| formula | system | theory | remark | ¹⁷O quadrupole coupling constant (C_Q) [MHz] |
|---|---|---|---|---|
| amorphous mixed oxide of indium, gallium and zinc in the atomic proportions 1:3:2 | O atom (bonded to 2 In and 1 Zn at 1.89 to 2.18 Å), pristine, quenched model 1 | HSE06 on r²SCAN geometries | such values missed their lab check; a learned potential made the glass | -2.24 |